Q: What does LDA give for antipolar orthorhombic (Pbca) HfO2 with N on 1.56% of the anion sites and H on 1.56% of the anion sites (stress-free, Hf32O62NH cell) (remark: not checked against measurements)?
A: The shortest edge of the pseudocubic cell is 4.949 Å, the middle edge of the pseudocubic cell is 5.009 Å and the longest edge of the pseudocubic cell is 5.174 Å.

Q: What does rev-vdW-DF2 give for HCOOH* dissociation into HCOO* + H* on the Ru(10-15) surface at an acac coverage of 1.8 nm⁻² (1.69 nm² cell, acac: acetylacetonate) (remark: this method missed its lab check on clean surfaces' barriers; the barrier may be far too high, as the path may not begin at the reactant's lowest pose)?
A: The activation barrier from the adsorbed reactant is 0.44 eV and the reverse activation barrier from the separately adsorbed products is 1.60 eV.

Task: estimate the HSE06 result for N on O's site next to N on O's site in monoclinic ZrO2 in P21/c (charge +1, spin 1/2, on the O site with 3 Zr at a mean 2.09 Å and the O site with 3 Zr at a mean 2.09 Å, about C1 symmetry, nucleus: Zr with 5 O at 2.10 to 2.19 Å and 2 N at 2.11 to 2.21 Å, 2.11 Å from the atom with the most spin) (remark: the isotropic part is numerically unsure by about 3 MHz; the isotropic part lacks core polarization).
Answer: isotropic ⁹¹Zr hyperfine coupling a 5.06 MHz

Task: estimate the HSE06 + one-dimensional multiphonon theory result for the lithium-scandium pair (Li_Ga–Sc_Ga) in alpha-gallium mononitride (total spin moment of 2 μB in the 0 charge state and 1 μB in the -1 charge state) (remark: the spin is unsure; the carrier changes its orbital on the way; from an extrapolated curve; near or past the s-wave limit, so it only shows fast capture; such values missed their lab check badly, and real capture can be far faster).
Answer: direct multiphonon capture cross-section at 300 K (hole capture at charge -1) 3.4e-13 cm², direct multiphonon capture cross-section at 150 K (hole capture at charge -1) 6.7e-13 cm², direct multiphonon capture cross-section at 450 K (hole capture at charge -1) 2.2e-13 cm², direct multiphonon capture coefficient at 300 K (hole capture at charge -1) 3.4e-06 cm³/s and activation energy of the capture cross-section near 300 K (hole capture at charge -1) -0.03 eV

Q: What does r2SCAN give for Cu_Si at the coincidence interface of B20 CoSi(001) with O-terminated α-quartz SiO2(0001) (energetically preferred site, 1.54 nm² of interface per solute atom, 8:7 surface cells matched at 0°, mismatch strain of 2.9% and 1.8% taken up by SiO2) (remark: an idealized interface, with no sites tried inside the SiO2; the partner has distorted; r2SCAN probably overstates its magnetism; the host has moments that may be an artifact; the interface was relaxed in a higher electronic state)?
A: The shortest Cu-Si distance from the solute is 2.36 Å, the shortest Cu-Co distance from the solute is 2.41 Å, the shortest Cu-O distance from the solute is 3.21 Å, the Bader charge of the Cu solute is 0.02 e, the Hirshfeld magnetic moment of the Cu solute is 0.02 μB and the Voronoi volume of the Cu solute is 14.4 Å³.

Task: estimate the r2SCAN result for the carbon-phosphorus pair (C_P–P_In) in zincblende indium monophosphide (charge -1, C3v symmetry, local vibrational mode: the 2nd highest of 6, 2-fold degenerate).
Answer: share of the mode's kinetic energy (on the defect's C) 0.84 and share of the mode's kinetic energy (on the defect's P) 0.08

Q: What does r2SCAN give for a Zn atom (bonded to 4 O; 2.40 Å from the defect) at interstitial H (charge -1; as H on metal; nearest metals Zn at 1.7 Å, Zn at 1.8 Å, Zn at 1.9 Å, Zn at 2.4 Å and Ga at 3.1 Å) in non-crystalline In–Ga–Zn oxide with [In]:[Ga]:[Zn] = 1:3:6 (remark: not checked against measurements; a learned potential made the glass; usually not the lowest form at this charge; includes a lasting rearrangement of the glass; without the cell's charged background, about 0.2 eV higher per unit of positive charge; with the core hole its sign may differ)?
A: The initial-state Zn 1s binding-energy shift (relative to its element's mean in the defect-free film) is -0.15 eV and the initial-state Zn 1s binding-energy shift (relative to the same atom without the defect) is 0.04 eV.

Q: What does r2SCAN on r2SCAN+rVV10 geometries give for an F atom (in F2N; bonded to N; one of 2 alike) of reacted NF3 (split into F2N (on As) and F (on Ga and In)) on In0.5Ga0.5As(110) (clean surface) (surface concentration Γ = 0.69 nm⁻²) (remark: the alloy is an ordered stand-in; other products may be lower)?
A: The Bader charge of F (ground state) is -0.35 e and the range of the initial-state F 1s shifts over the like atoms (highest less lowest) is 0.06 eV.

Q: What does HSE06 give for the germanium-vacancy pair (Ge_Al–V_N) in 2H-aluminium nitride (charge +1, spin 1/2, about Cs symmetry, nucleus: N with 4 Al at 1.86 to 1.92 Å, 4.36 Å from the atom with the most spin, mean of 2 alike)?
A: The isotropic ¹⁴N hyperfine coupling a is 8.90 MHz, the axial ¹⁴N hyperfine coupling b (A∥ = a + 2b) is 1.26 MHz, the quadrupole coupling eQVzz/h of ¹⁴N is 0.37 MHz, the field-gradient asymmetry η is 0.15, the net spin on the atom (in its Voronoi cell) is 0.026 electrons and the net s spin on the atom (in its PAW sphere) is 0.003 electrons.

Task: estimate the HSE06 ΔSCF on r2SCAN+rVV10 geometries result for a C atom (in C4H11HfO2; bonded to 2 H, O and C; one of 2 alike) of the adsorbed product of the step O-Hf(OEt)3* → O-HfH(OEt)2* + MeCH=O (earlier: Hf(OEt)4 monomer binds at O-H and loses OEt as EtOH) on α-cristobalite SiO2(101) with 4.9 single silanols per nm² (coverage 0.61 per nm²) (remark: its lab check passed, but had no case like this; the product may have lower forms).
Answer: core-level C 1s binding energy (from the vacuum level of the adsorbate-free surface, calibrated to one measured line) 291.93 eV

Q: What does rev-vdW-DF2 give for the Mo3Si(110) surface reaction SiH2I2* → SiHI2* + H* (Si-terminated slab, 8.9 at./nm² of preadsorbed Si) (slab area 1.35 × 10⁻¹⁴ cm² per cell) (remark: not checked against measurements; an adsorbed state may be short-lived)?
A: The reaction energy (each species adsorbed separately) is -0.95 eV.

Task: estimate the r2SCAN+rVV10 on r2SCAN geometries result for an interstitial Y impurity in a-Si:H with hydrogen concentration of 10 at.% (averaged over cells with only the lowest-energy site of each counted) (remark: not checked against measurements; a learned potential made the glass; charge or spin leaves the guest in some cells).
Answer: transition level above valence band (+2/+1) 0.31 eV and transition level above valence band (+1/0) 0.79 eV

Task: estimate the r2SCAN with a full core hole result for an O atom (neighbours Ga at 1.82 Å (which has 4 O), Ga at 1.84 Å (5 O), Ga at 2.34 Å (4 O); 2.8 Å from the defect) at an O vacancy (charge 0; the missing O was bonded to 3 Ga; nearest metals Ga at 1.7 Å, Ga at 1.7 Å, Ga at 2.1 Å, Ga at 3.1 Å and Ga at 3.2 Å) in non-crystalline Ga2O3 (broadened by 1 eV, energy scale aligned to the experimental peak of ZnO) (remark: not checked against measurements; a learned potential made the glass).
Answer: peak cross-section of the O K-edge absorption (1st of 3 peaks) 1.16 Mb, peak cross-section of the O K-edge absorption (2nd of 3 peaks) 0.99 Mb and peak cross-section of the O K-edge absorption (3rd of 3 peaks) 0.65 Mb

Task: estimate the r2SCAN on r2SCAN+rVV10 geometries result for a surface Si atom (bonded to Si and 2 Ge, and to O of the adsorbate; 2.1 Å below the adsorbate-free surface's top heavy atom) beside reacted MoO2Cl2 (turned into Cl3MoO2 (with Cl from the slab, on Si)) on Cl/Si0.5Ge0.5(100)-(2×1) with two Cl per dimer, one on each atom (surface concentration Γ = 0.82 nm⁻²) (remark: one random arrangement of the alloy; other products may be lower).
Answer: Bader charge of Si (ground state) 1.06 e and Bader charge of Si (with the core hole, counting its charge) 0.25 e

Q: What does r2SCAN give for carborundum in F-43m (stretched along [100] with all other stress components relaxed to a constant 2 GPa hydrostatic tension, stress and strain in excess of their hydrostatic values)?
A: The distance between the Si-C neighbours that the load stretches most (at 0% tensile strain) is 1.891 Å, the distance between the Si-C neighbours that the load stretches most (at 1% tensile strain) is 1.895 Å, the distance between the Si-C neighbours that the load stretches most (at 2.5% tensile strain) is 1.900 Å, the distance between the Si-C neighbours that the load stretches most (at 5% tensile strain) is 1.911 Å, the distance between the Si-C neighbours that the load stretches most (at 7.5% tensile strain) is 1.923 Å and the distance between the Si-C neighbours that the load stretches most (at 10% tensile strain) is 1.936 Å.

Task: estimate the r2SCAN on HSE06 geometries result for the nitrogen-yttrium pair (N_O–Y_Ti) in anatase titanium(IV) oxide (charge +1, spin 1/2, about Cs symmetry, nucleus: N with 1 O at 1.34 Å, 2 Ti at 1.98 to 2.13 Å and 1 Y at 2.42 Å, part of the defect and with the most spin).
Answer: net spin on the atom (in its Voronoi cell) 0.669 electrons